First-principles data

GdMnGe2O7 (space group Cmme) by r2SCAN+U => electron effective mass along c 4.9 m_e, electron effective mass along the a axis 24 m_e, me* along b 44 m_e